DFT results

* cubic Ag (Fm-3m), free-standing 1.9 nm thick (111) film, [1-21] transport, 8 ML slab, 300 K: PBEsol + non-self-consistent spin-orbit coupling on rescaled r2SCAN geometries (remark: not checked against measurements) ballistic conductance per unit width 20.9 G₀/nm, Sharvin conductance per unit area 0.866 ×10¹⁵ S/m², ballistic conductance per unit area relative to bulk 0.978, conductivity relative to bulk at the same constant relaxation time 0.947
* indium zinc oxide (amorphous, 1 In per 3 Zn), In atom (bonded to 5 O; 3.28 Å from the defect) at an O vacancy holding two H (charge +2; as one H on metal and a hydroxyl; the missing O was bonded to 3 In and 1 Zn; nearest metals Zn at 2.1 Å, In at 2.1 Å, In at 2.2 Å, In at 2.7 Å and Zn at 2.8 Å): HSE06 on r2SCAN geometries (remark: such values missed their lab check, which had only other elements; a learned potential made the glass) QCC C_Q for In-115 212 MHz